First-principles data

- Br8Mg3V [R-3m]: r²SCAN+U+rVV10 mean electron effective mass 2.10 m_e
- YRh2Al10 [Cmcm]: r²SCAN nearest neighbours (Rh–Al) 2.57 Å, nearest neighbours (Al–Al) 2.64 Å, nearest neighbours (Y–Al) 3.13 Å